1. Sc4Ti9C11 (scandium titanium carbide) (space group R-3m): r2SCAN ΔE_f -0.86 eV/atom
2. MgO6PbTe (space group P4_2nm): r2SCAN ΔE_f -1.52 eV/atom
3. ordered PdHg0.75Cd0.25 (space group I4/mmm): r2SCAN ΔE_f -0.29 eV/atom
4. MnCrZrO7 (manganese chromium zirconium oxide) (space group P-3): r2SCAN+U+rVV10 ΔE_f -2.28 eV/atom